Computed values

β-Si$_{3}$N$_{4}$, C$_{N}$ center, C_N on the 2c site (3-fold axis), q = +1, off-centre relaxation by HSE06 hybrid DFT → on-site spring constant k$_{min}$ of carbon in the most compliant direction 15.3 eV/Å², C self-force constant in the principal direction of intermediate stiffness 30.0 eV/Å², on-site force constant of C along the stiffest direction 30.0 eV/Å²